Cr at the bcc Mo Σ9 (221)[11̄0] symmetric tilt GB, one impurity atom per 0.89 nm² | DFT (r2SCAN) (remark: this method missed its lab check) | segregation energy at the preferred site with respect to the substitutional position in bulk Mo (negative = exothermic): -0.91 eV